First-principles data

* hexagonal AlGaPt2Zr2 in P-6m2, neutral Al-site vacancy (V_Al), 36-atom cell, chemical potentials of the pure elements: HSE06 (remark: doubtful: it includes the strain energy of another functional's geometry) defect formation energy 2.55 eV
* Sn3GeS4Se4 in P222: rVV10 hole mass (harmonic mean over directions) 2.207 m_e, highest zone-centre vibration of the computed cell 359.9 cm⁻¹, energy of mixing from SnSSe and GeSSe in the Pccm structure 6.180 meV/atom